DFT results

formula & symmetry & system & functional & remark & result & observed \\
\hline
Au2 Bi1 & Fd-3m & at 2 GPa & PET-OMAD-S (machine-learned potential) & without LO-TO splitting & top zone-centre optical mode 196 cm⁻¹ & - \\
Al1 As4 Ga1 In2 & P-42m & - & GGA-PBEsol & - & E_form -0.3 eV per atom & - \\
rock-salt CaO & Fm-3m & +1.6% uniaxial strain along [111], other dimensions held & PBE0@PBE & - & calculated band gap E_g 6.3 eV & unstrained CaO (rock-salt, Fm-3m): band gap = 7.09 eV \\
K4H3Cl & Pm-3m & - & r²SCAN & - & calculated band gap E_g 3.8 eV & - \\